Calculated properties

## α-TeO2, Y_Te defect
DFT (r2SCAN) results
remark: this charge state isn't settled
local magnetic moment on the Y atom in charge state +2, within its PAW sphere: -0.01 μB